formula; space group; case; theory; remark; average bond length change upon relaxation from the ideal cut [%]; maximum wire width measured from nucleus to nucleus [Å]
trigonal Al3Pd2; P-3m1; free-standing [0001] NW (diameter 0.97 nm), 24 atoms per repeat, as Al14Pd10; r2SCAN meta-GGA; -; -1.7; 8.5
orthorhombic hafnium disilicide (HfSi2); Cmcm; free-standing [100] NW (diameter 0.58 nm), 6 atoms per repeat, as Hf2Si4; r2SCAN meta-GGA; magnetic here, unlike the bulk, perhaps spuriously; -4.9; 3.9